Simulation summary

formula; symmetry; functional; result
MgCd3SSeTe2; Pmm2, no. 25; DFT-PBEsol; "mass density 5.091 g cm⁻³; mean NN distance 2.625 Å; unit-cell edge length a 4.397 Å; b 8.781 Å; unit cell dimension c 6.147 Å; mean bond length at the Cd site for 4-fold coordination 2.705 Å"
ordered BaSi1.25Ge0.75; C2, no. 5; DFT-PBEsol; "mass density 4.868 g cm⁻³; mean NN distance 2.695 Å; unit-cell edge length a 6.583 Å; b 14.28 Å; unit cell dimension c 6.586 Å; β angle of the conventional unit cell 90.69 deg"
K4NaAgCl6; Cmmm, no. 65; DFT-PBE; "mass density 2.368 g cm⁻³; mean NN distance 2.901 Å; unit-cell edge length a 6.218 Å; b 18.15 Å; unit cell dimension c 6.215 Å; mean bond length at the Na site for 6-fold coordination 3.045 Å"
PbGeSi4N8; Pm, no. 6; DFT-PBEsol; "mass density 5.035 g cm⁻³; mean NN distance 1.781 Å; unit-cell edge length a 7.878 Å; b 3.029 Å; unit cell dimension c 7.977 Å; β angle of the conventional unit cell 119.1 deg"